| crystal | space group | case | method | result |
|---|---|---|---|---|
| Ga$_{26}$AuAs$_{27}$ | F$\bar{4}$3m | - | DFT-r2SCAN | calculated band gap 0.0 eV |
| Ag2CdSiTeSe3 | Cm | neutral Te vacancy | r2SCAN+rVV10 | change of the net moment by a vacancy 0.00 μB |
| natisite-type TiNa$_{2}$GeO$_{5}$ | - | ion: H, by: interstitial, directions: 1 | HSE06 (on a learned potential's structures, which DFT didn't relax again where its forces were small, with any size correction from that potential's own relaxations, and in HSE06's lattice) | migration barrier for interstitial H along the easiest path, by HSE06 0.55 eV |
| FeMoSi | Pnma | - | DFT-r2SCAN | formation energy -0.3 eV/atom |